Calculated properties

With r2SCAN+rVV10, we obtain for trigonal Li2ZrI6 in P-31m, trigonal an elastic shear modulus of 9 GPa and a modulus of elasticity of 23 GPa.